r2SCANh predicts that AlLaKF7 [P2_1] has a magnetization M of 0.00 Bohr magnetons per atom.

r2SCAN+rVV10 predicts that NiWN2 [P63/mmc] has a magnetization M of 0.00 Bohr magnetons per atom.

r2SCAN+U+rVV10 gives Au3FeCl6 [P312] a magnetization M of 0.00 Bohr magnetons per atom.

r2SCAN+rVV10 gives Rb2MgHgBr6 [C2/m] a magnetization M of 0.00 Bohr magnetons per atom.

GGA-PBE predicts that U2Li3N5 [Cmmm] has a magnetization M of 0.00 Bohr magnetons per atom.

r²SCAN gives VTaGeC [P6_3mc] a magnetization M of 0.00 Bohr magnetons per atom.

r²SCAN predicts that SnHgRb2 [Cmcm] has a magnetization M of 0.00 Bohr magnetons per atom.

r²SCAN predicts that RhNaF6 [R-3] has a magnetization M of 0.25 Bohr magnetons per atom.

r²SCAN predicts that MgCaRb3SbO6 [C2] has a magnetization M of 0.00 Bohr magnetons per atom.

GGA-PBE predicts that SnIr2Zr2 [P4/mbm] has a magnetization M of 0.00 Bohr magnetons per atom.

r2SCAN+rVV10 predicts that PbSn4Te5 [I4/mmm] has a magnetization M of 0.00 Bohr magnetons per atom.

r²SCAN predicts that MnKCl2F2 [C2/m] has a magnetization M of 0.00 Bohr magnetons per atom.

GGA-PBE predicts that BaAgBi [P63/mmc] has a magnetization M of 0.00 Bohr magnetons per atom.

r²SCAN predicts that Rh2Lu2O7 pyrochlore has a magnetization M of 0.18 Bohr magnetons per atom.

r²SCAN predicts that Co2Na3S4 [Cm] has a magnetization M of 0.00 Bohr magnetons per atom.

r²SCAN gives Ni2SrAs2 [P4/nmm] a magnetization M of 0.00 Bohr magnetons per atom.

r2SCANh predicts that NbHfLuO6 [C2/c] has a magnetization M of 0.00 Bohr magnetons per atom.

r2SCAN+rVV10 gives KSO4 [P-1] a magnetization M of 0.00 Bohr magnetons per atom.

r2SCAN+rVV10 gives PbLiBr3 [R3c] a magnetization M of 0.00 Bohr magnetons per atom.

r2SCAN+rVV10 gives RbRu3O6 [P-1] a magnetization M of 0.00 Bohr magnetons per atom.

r2SCAN+D4 predicts that YSeCl7 [R3] has a magnetization M of 0.00 Bohr magnetons per atom.

r²SCAN predicts that CdPd2Sr2 [Immm] has a magnetization M of 0.00 Bohr magnetons per atom.

r2SCAN+U predicts that FeF3 [Cmcm] has a magnetization M of 0.00 Bohr magnetons per atom.

GGA-PBE predicts that Ca2Sc5O9 [C2/m] has a magnetization M of 0.00 Bohr magnetons per atom.

GGA-PBE predicts that Pd6Tl2B [Fm-3m] has a magnetization M of 0.00 Bohr magnetons per atom.

GGA-PBE gives Mg4Yb3Er2 [I4mm] (remark: 4f moments left out) a magnetization M of 0.00 Bohr magnetons per atom.

r²SCAN gives ZnTmCsSe3 [Cmcm] (remark: 4f moments left out) a magnetization M of 0.00 Bohr magnetons per atom.

GGA-PBE predicts that KBCl4 [Cc] has a magnetization M of 0.00 Bohr magnetons per atom.

r2SCAN+D3 predicts that AuHgSCl [P2_1/m] has a magnetization M of 0.00 Bohr magnetons per atom.

HSEsol predicts that LiKGeF6 [P312] has a magnetization M of 0.00 Bohr magnetons per atom.

r²SCAN predicts that Mn4VB2P [I4/mcm] has a magnetization M of 1.04 Bohr magnetons per atom.

r2SCAN+U predicts that Na2Mn2As2O7(AsO4) [P1] (remark: the magnetic order is undecided) has a magnetization M of 0.50 Bohr magnetons per atom.